Calculated properties

## MoGeSi [Cmmm], (100) surface, 9.3 Å film
optB88-vdW results
remark: doubtful: it includes the strain energy of another functional's geometry
surface energy γ: 2.0 J m-2

## Al3 As2 P1(11-20) surface [P3m1], 7.9 Å film
PBE+D3 results
remark: doubtful: it includes the strain energy of another functional's geometry
surface energy γ: 0.9 J m-2

## Al3 As1 N2(11-20) surface [P3m1], 6.5 Å film
PBE results
remark: doubtful: it includes the strain energy of another functional's geometry
surface energy γ: 0.5 J m-2

## Ca2 Cl2 Cu1 O2(100) surface [I4/mmm], 3.8 Å film
PET-OMat-S (machine-learned potential) results
surface energy γ: 0.5 J m-2

## hcp Rh [P63/mmc], (10-11) surface, 8.2 Å film
MEAM (force field) results
surface energy γ: 2.7 J m-2

## TiCrSi2 [Imm2], (100) surface, 5.9 Å film
PBEsol results
remark: doubtful
surface energy γ: 2.2 J m-2

## Ni1 Pt1 Si2(010) surface [Pmc2_1], 17.6 Å film
LDA results
remark: doubtful: it includes the strain energy of another functional's geometry
surface energy γ: 2.6 J m-2

## TiNbGe2 [Cmmm], (100) surface, 7.2 Å film
PET-OMAD-S (machine-learned potential) results
surface energy γ: 1.8 J m-2

## tetragonal WSi2 [I4/mmm], (100) surface, 4.8 Å film
MACE-MPA-0 (machine-learned potential) results
surface energy γ: 2.5 J m-2

## Bi2 Ca1(001) surface [Cmcm], 9.1 Å film
AM05 results
surface energy γ: 0.6 J m-2

## Cu2 In1 O4 Sc1(11-20) surface [P-3m1], 6.5 Å film
PBEsol results
surface energy γ: 1.0 J m-2

## hcp Cu(11-20) surface, 5.1 Å film
EAM (force field) results
surface energy γ: 2.1 J m-2
observed: Cu (Fm-3m): mean surface energy 1.67 J/m² (solid-vapour, used for boundary data at 1065 C)

## δ1-MoN(11-20) surface, 4.3 Å film
r2SCAN results
surface energy γ: 2.2 J m-2

## ordered Ga0.8Al0.2As(010) surface [Cm], 6.1 Å film
MACE-MPA-0 (machine-learned potential) results
surface energy γ: 0.6 J m-2

## Mg [Fm-3m], (311) surface, 9.5 Å film
WC results
remark: doubtful: it includes the strain energy of another functional's geometry
surface energy γ: 0.8 J m-2
observed: Mg (P63/mmc): mean surface energy 0.79 J/m²

## 2H-ZnS(10-10) surface, 16.4 Å film
PET-OMAD-S (machine-learned potential) results
surface energy γ: 0.5 J m-2

## Al2 Cu1 Ni1(110) surface [P4/mmm], 8.2 Å film
PBEsol results
surface energy γ: 1.5 J m-2

## monoclinic ZrO2(010) surface, 5.2 Å film
PBE results
remark: doubtful: it includes the strain energy of another functional's geometry
surface energy γ: 2.2 J m-2
observed: ZrO2 (monoclinic, P21/c): mean surface energy 1.9 J/m² (surface enthalpy, derived from calorimetric data)

## LaAgCoGe2 [I-4m2], (100) surface, 6.3 Å film
MACE-MPA-0 (machine-learned potential) results
surface energy γ: 1.0 J m-2

## InAlN2 [Pna21], (100) surface, 14.4 Å film
PBE results
surface energy γ: 1.6 J m-2

## Ag1 Au2(11-20) surface [P-3m1], 4.3 Å film
EAM (force field) results
surface energy γ: 1.1 J m-2

## Cd2 Te3 Zn1(010) surface [Imm2], 13.5 Å film
bond-order (force field) results
surface energy γ: 0.6 J m-2

## Ag1 P1 S3(110) surface [C2/m], 5.7 Å film
vdW-DF-cx results
remark: doubtful: it includes the strain energy of another functional's geometry
surface energy γ: 0.2 J m-2

## AuCu4 [R-3m], (10-11) surface, 6.9 Å film
vdW-DF-C09 results
remark: doubtful: it includes the strain energy of another functional's geometry
surface energy γ: 1.9 J m-2
observed: Cu0.8Au0.2 (alloy): mean surface energy 1.16 J/m² (1123 K)